First-principles data

Q: What does r2SCAN+rVV10 give for single Mg atom on defective monolayer h-BN (free-standing, single N vacancy) (adatom binding site reached from the lower side) (remark: this method missed its lab check)?
A: The height above the sheet's mid-plane is -2.61 Å.